First-principles data

rev-vdW-DF2 predicts that surface-bound PF on IrSi (011) in the b < a < c axis setting, Si-terminated has a net Bader charge on the adsorbate of -0.14 e, a work function change on adsorption (one adsorbate per 1.57 nm²) of 0.10 eV and a highest harmonic wavenumber of the adsorbate of 736 cm-1. rev-vdW-DF2 predicts that H2 adsorbed on Ni/Si-terminated NiSi(111) precovered with 2.6 Si per nm² (1.16 nm² cell) has a net Bader charge on the adsorbate of -0.01 e, a work function change on adsorption of -0.01 eV and a highest harmonic wavenumber of the adsorbate of 4265 cm-1. rev-vdW-DF2 predicts that AlH(CH3)2Br adsorbed on Al/Sc-terminated Al3Sc(111) (remark: some starts fell apart, so it may be short-lived) has a net Bader charge on the adsorbate of -0.90 e, a work function change on adsorption (one adsorbate per 1.16 nm²) of -0.01 eV and a highest harmonic wavenumber of the adsorbate of 3007 cm-1. r²SCAN+rVV10 gives α-cristobalite SiO₂(101) (4.9 single silanols per nm²) with adsorbed VOCl₃ (coverage 0.61 × 10¹⁴ cm⁻², molecular state) a net Bader charge on the adsorbate of -0.05 e and a vacuum level shift on adsorption of 0.19 eV. rev-vdW-DF2 predicts that MoCl5 adsorbed on Mo(110) precovered with 6.2 O per nm² (1.12 nm² cell) (remark: the layer rearranges into a higher form than its reference, and a lower one may exist; it may split as it lands) has a net Bader charge on the adsorbate of -1.48 e, a work function change on adsorption of 0.85 eV and a highest harmonic wavenumber of the adsorbate of 337 cm-1. r²SCAN+rVV10 predicts that HfCp(NMe2)3 adsorbed on bare amorphous InGaZnO4 (coverage 0.86 × 10¹⁴ cm⁻², molecular state) (remark: one small patch, and a learned potential made the glass) has a net Bader charge on the adsorbate of 0.26 e and a vacuum level shift on adsorption of -1.30 eV. rev-vdW-DF2 gives CCCHO adsorbed on Cu(111) a net Bader charge on the adsorbate of -0.75 e, a work function change on adsorption (one adsorbate per 0.9 nm²) of -0.46 eV and a highest harmonic wavenumber of the adsorbate of 2961 cm-1. rev-vdW-DF2 predicts that Mo(NH2)Cl5 adsorbed on Mo/N-terminated β-Mo2N(001) has a net Bader charge on the adsorbate of -1.40 e, a work function change on adsorption (one adsorbate per 1.08 nm²) of 1.57 eV and a highest harmonic wavenumber of the adsorbate of 3384 cm-1. rev-vdW-DF2 gives CO adsorbed on the Si-terminated CoSi₂(111) surface pre-covered by 8.1 O nm⁻² (surface cell area 1.12 nm²) (remark: the surface itself rearranges; the layer rearranges into a lower form than its reference; the layer has a lower arrangement that the search missed; the search may have missed a lower arrangement of the layer; may include a further rebuilding of the surface) a net Bader charge on the adsorbate of -0.26 e, a work function change on adsorption of 0.11 eV and a highest harmonic wavenumber of the adsorbate of 1969 cm-1. rev-vdW-DF2 gives SiCl2CH3 adsorbed on Si-terminated TaSi2(10-12) a net Bader charge on the adsorbate of -0.36 e, a work function change on adsorption (one adsorbate per 1.53 nm²) of 0.29 eV and a highest harmonic wavenumber of the adsorbate of 3029 cm-1. r²SCAN+rVV10 gives CH₄ adsorbed at the bare (110) facet of In₀.₅Ga₀.₅As (coverage 0.69 × 10¹⁴ cm⁻², molecular state) (remark: the alloy is an ordered stand-in) a net Bader charge on the adsorbate of -0.02 e and a vacuum level shift on adsorption of -0.12 eV. r²SCAN+rVV10 gives NH/monolayer MoS₂, freestanding (coverage 0.72 × 10¹⁴ cm⁻², molecular state) a net Bader charge on the adsorbate of -0.93 e, a vacuum level shift on adsorption of 0.07 eV and a magnitude of the adsorbate's Hirshfeld spin moment of 0.00 μB. rev-vdW-DF2 gives Ti(C₆H₆) on Si-terminated C54-TiSi₂(111) a net Bader charge on the adsorbate of 0.88 e, a work function change on adsorption (one adsorbate per 1.36 nm²) of -0.79 eV and a highest harmonic wavenumber of the adsorbate of 3119 cm-1. rev-vdW-DF2 predicts that CCHCH(C)O_ads on iridium (111) has a net Bader charge on the adsorbate of -0.99 e, a work function change on adsorption (one adsorbate per 1.03 nm²) of -0.47 eV and a highest harmonic wavenumber of the adsorbate of 3067 cm-1. r²SCAN+rVV10 predicts that GeH₄ adsorbed on TiN(111) terminated by a complete O layer on the sites of the next N layer (coverage 1.08 × 10¹⁴ cm⁻², molecular state) (remark: an idealized termination) has a net Bader charge on the adsorbate of 0.02 e and a work function change on adsorption of 0.01 eV. rev-vdW-DF2 gives Ti(C2H4)CpCl2 adsorbed on Al-terminated Al3Ti(110) (remark: some starts fell apart, so it may be short-lived) a net Bader charge on the adsorbate of -2.48 e, a work function change on adsorption (one adsorbate per 1.87 nm²) of -0.10 eV and a highest harmonic wavenumber of the adsorbate of 3136 cm-1. r²SCAN+rVV10 gives adsorbed SiF₄ on fluorinated monoclinic-phase HfO₂(001) with a bridging F density of 7.6 nm⁻² (coverage 0.95 × 10¹⁴ cm⁻², molecular state) (remark: one of several forms of this termination; the surface is metastable, as it has a lower form; at best metastable, as a reacted form is lower in r2SCAN+rVV10) a net Bader charge on the adsorbate of 0.03 e and a vacuum level shift on adsorption of 0.58 eV. rev-vdW-DF2 predicts that CHCCH₂O_ads on cobalt (0001) has a net Bader charge on the adsorbate of -1.23 e, a work function change on adsorption (one adsorbate per 0.85 nm²) of -0.71 eV and a highest harmonic wavenumber of the adsorbate of 2985 cm-1. rev-vdW-DF2 predicts that NH-precovered Ru(0001) (9.8 NH per nm²) with adsorbed NH₂ (surface cell area 1.02 nm²) (remark: the layer rearranges into a higher form than its reference, and a lower one may exist) has a net Bader charge on the adsorbate of -0.37 e, a work function change on adsorption of -0.23 eV and a highest harmonic wavenumber of the adsorbate of 3416 cm-1. r²SCAN+rVV10 gives Hf(MeCp)2Me(OMe) adsorbed on W(110), with half a layer of O in threefold hollows (2×1) (coverage 0.59 × 10¹⁴ cm⁻², molecular state) (remark: at best metastable, as a reacted form is lower in r2SCAN+rVV10) a net Bader charge on the adsorbate of 0.29 e and a work function change on adsorption of -1.58 eV. rev-vdW-DF2 predicts that Pt(acac) adsorbed on Si-terminated PtSi(011) (axes b < a < c) (acac: acetylacetonate) has a net Bader charge on the adsorbate of -1.80 e, a work function change on adsorption (one adsorbate per 1.58 nm²) of -0.62 eV and a highest harmonic wavenumber of the adsorbate of 3077 cm-1. r²SCAN+rVV10 gives EtOH adsorbed on bare Si(100), with buckled dimers (p(2×2)) (coverage 0.85 × 10¹⁴ cm⁻², molecular state) a net Bader charge on the adsorbate of -0.05 e and a vacuum level shift on adsorption of -0.91 eV. r²SCAN+rVV10 gives SiMe3(NMe2) adsorbed on fluorinated wurtzite ZnO(10-10), with 11.9 F per nm² (coverage 0.75 × 10¹⁴ cm⁻², molecular state) (remark: the surface is metastable, as it has a lower form; a bond of the surface opens) a net Bader charge on the adsorbate of 0.22 e and a vacuum level shift on adsorption of -1.66 eV. rev-vdW-DF2 gives Ru(CH3NC(CH3)NCH2) adsorbed on Ru/Si-terminated CsCl-type RuSi(110) a net Bader charge on the adsorbate of -0.82 e, a work function change on adsorption (one adsorbate per 0.97 nm²) of -1.42 eV and a highest harmonic wavenumber of the adsorbate of 3065 cm-1.